Computed values

Crystal  Space group  Case  Method  DOS within ~0.4 eV of EF [states/eV per atom]  Spin polarisation in the vicinity of the Fermi level [%]  net μ_spin per cell [μ_B]  Largest atomic spin magnetic moment [μ_B]
Ni3Mn2Si  P63/mmc, No. 194  Sn(Si), 1/6 substitution  DFT-LDA  0.760  -28.54  48.49  3.587